Calculations on PbGeC2 (P3m1, #156) with GGA-PBEsol yield a volume of 14.8 Å³/atom.
With GGA-PBEsol, we obtain for the (10-10) surface of TaNbN2 (P-3m1) (10.0 Å film) a work function of 4.30 eV.
With GGA-PBE, we obtain for a (101) slab of TlSe-type thallium indium ditelluride (10.7 Å slab) an electron affinity of 4.02 eV.
With GGA-PBEsol, we obtain for a neutral vacancy on the nitrogen sublattice (V_N) (next to 1 In, 4 Sc and 1 Y) in YSc2InN4 (I4/mmm, #139) (supercell size: 32 atoms) (remark: doubtful) a net spin moment of the cell of 0.405 μB and a largest spin moment on one atom of 0.064 μB.
With r²SCAN, we obtain for a slab model of the (100) surface of titanium dioxide (TiO2) (thickness ≈ 9 Å, S substituted for the outermost O) an ionization energy of 6.52 eV.
With MACE-MPA-0 (machine-learned potential), we obtain for a silver-for-cadmium substitution (Ag_Cd) in cubic perovskite cesium cadmium fluoride (1 out of 7) a substitution energy of 3.11 eV.
Calculations on a (110) slab of gamma-titanium aluminide (P4/mmm, #123) (4.0 Å slab) with GGA-PBE yield a work function of 3.91 eV.
With HSE06@PBE, we obtain for a (111) slab of strontiofluorite (strontium fluoride) (16.6 Å slab) a theoretical band gap of 8.50 eV.
With GGA-PBEsol, we obtain for the (001) surface of Ru2GeSi (P21) (9.5 Å film) a work function of 4.63 eV.
With PET-OMat-S+D3(BJ) (machine-learned potential), we obtain for a neutral selenium antisite on the sulfur site (Se_S) (site 1 of 2) in GeSSe (P3m1, #156) (relative to the pure elements, supercell of 24 atoms) a defect formation energy of 0.24 eV.
With HSE, we obtain for a free-standing 2D crystal of 3R-molybdenum disulfide (layer count 3) a theoretical band gap of 1.57 eV.
Calculations on a slab model of the (001) surface of copper (Cu) (thickness ≈ 11 Å, Pt substituted for the outermost Cu) with optB86b-vdW yield a density of states within about 0.2 eV of the Fermi level of 0.673 states/eV per atom.
Calculations on a (100) slab of LuOs2Si2 (I4/mmm, #139) (4.1 Å slab) with GGA-PBE yield a work function of 4.35 eV.
Calculations on a (11-20) slab of La2YLuO6 (P3m1, #156) (3.8 Å slab) with GGA-PBE yield a mean distance to the nearest neighbour of 2.169 Å, a distance between the film's outermost nuclei of 2.612 Å and a shortest distance between two atoms of 2.113 Å.
With r²SCAN, we obtain for a (111) slab of L12 Fe3Ge (4.2 Å slab) a work function of 4.64 eV.
With GGA-PBEsol, we obtain for a (100) slab of CoAgSn2 (Pmn21, #31) (7.8 Å slab) a density of states within about 0.2 eV of the Fermi level of 0.738 states/eV per atom.
With GFN1-xTB (tight binding), we obtain for a chromium-for-tungsten substitution (Cr_W) in NbWSe4 (P-3m1, #164) (1 out of 6) (remark: doubtful: it relaxed to a cell whose proportions differ from the given one's by over 8%) a density of states within about 0.4 eV of the Fermi level of 0.623 states/eV per atom.
Calculations on an aluminum-for-silicon substitution (Al_Si) in Co3NiSi8 (Pm-3m, #221) (1 out of 16) with GGA-PBEsol yield a density of states within about 0.4 eV of the Fermi level of 0.308 states/eV per atom.
Calculations on a (0001) slab of beta-silicon nitride (5.9 Å slab) with GGA-PBE yield an ionization energy of 6.14 eV.
With PET-MAD-S 1.6 (machine-learned potential), we obtain for a barium-for-strontium substitution (Ba_Sr) in rock-salt strontium telluride (1 out of 16) a substitution energy of -0.09 eV.
With LDA, we obtain for SbGaSe2Te (C2/m) a density of states within about 0.2 eV of the Fermi level of 0.324 states/eV per atom.
With HSE06@PBE, we obtain for the (001) surface of In2O3 (C2/c) (10.6 Å film) a theoretical band gap of 2.80 eV. As measured, bulk In2O3 (Ia-3) has a band gap of 2.72 eV (single crystal, indirect, optical absorption).
With GGA-PBEsol, we obtain for the (100) surface of α-PbO2-type GeO2 (Pbcn) (8.7 Å film) an ionization energy of 8.41 eV.
Calculations on a (100) slab of AuCu (Pmmn, #59) (7.0 Å slab) with GGA-PBEsol yield a work function of 4.87 eV.
Calculations on a (0001) slab of Pt2Si3 (P63/mmc, #194) (12.1 Å slab) with PET-OMat-S (machine-learned potential) yield a surface energy of 1.05 J/m2.
With PET-OMat-S (machine-learned potential), we obtain for a neutral vacancy on the ruthenium sublattice (V_Ru) in rutile ruthenium dioxide (ruthenium-rich, 24 atoms/cell) a defect formation energy of 2.80 eV.
With GGA-PBE, we obtain for a slab model of the (101) surface of BaMn2P2 (thickness ≈ 11 Å, Sb substituted for the outermost P) a net moment of 0.70 μB/atom.
Calculations on a neutral arsenic antisite on the phosphorus site (As_P) in Al3PAsSb (P3m1, #156) (relative to the pure elements, supercell of 24 atoms) with PET-OMat-S (machine-learned potential) yield a defect formation energy of 0.16 eV.
Calculations on LiAgBiNbO6 (R3, #146) with MACE-MPA-0 (machine-learned potential) yield a shear modulus (Hill average) of 46.59 GPa, a Young's modulus (Hill average) of 120.3 GPa, an elastic constant C11 of 166.7 GPa, an elastic constant C12 of 74.04 GPa, an elastic constant C13 of 62.31 GPa and an elastic constant C33 of 139.7 GPa.
Calculations on a (100) slab of Pb4TeSSe2 (I4/mmm, #139) (12.3 Å slab) with PET-OMat-S (machine-learned potential) yield a surface energy of 0.09 J/m2.
With GGA-PBEsol, we obtain for a niobium-for-zirconium substitution (Nb_Zr) in scheelite-type zirconium silicate (1 out of 4) a net spin moment of the cell of 1 μB and a largest spin moment on one atom of 0.781 μB.
Calculations on a sheet of LiGaCl4 (C2/m) (1 layer) with HSE06@PBE yield an ionization energy of 8.74 eV.